First-principles data

N vacancy near the Si3N4/Al0.25Ga0.75N interface, polar faces of Al0.25Ga0.75N, Al0.25Ga0.75N side of interface 2, the N-face (000-1) of Al0.25Ga0.75N facing Si3N4, 0.8 Å in, 3 Ga and 1 Si neighbours | HSE06 (remark: one site in one model; one charge is only metastable; not converged with the cell's size; this method missed its lab check) | Franck–Condon (vertical) charge transition level, -2 → -3, above the Al0.25Ga0.75N valence band edge 4.85 eV | reorganisation energy released in charge state -3 after vertical charge transition from -2 0.45 eV | Franck–Condon (vertical) charge transition level, -3 → -2, above the Al0.25Ga0.75N valence band edge 3.72 eV | reorganisation energy released in charge state -2 after vertical charge transition from -3 0.69 eV | ΔQ (-2/-3) 2.6 amu^½ Å
interstitial H near the Al2O3/Al0.25Ga0.75N(0001) interface, 2.4 Å from interface 1 into the amorphous Al2O3 layer, Ga-polar Al0.25Ga0.75N(0001) in contact with a-Al2O3, +1 charge state bonded to 1 O, -1 charge state bonded to 3 Al | HSE06 (remark: one site in one model; a metastable level; this method missed its lab check; includes rebonding) | Franck–Condon (vertical) charge transition level, 0 → -1, above the Al0.25Ga0.75N valence band edge 4.23 eV | reorganisation energy released in charge state -1 after vertical charge transition from 0 2.87 eV | ΔQ (0/-1) 9.2 amu^½ Å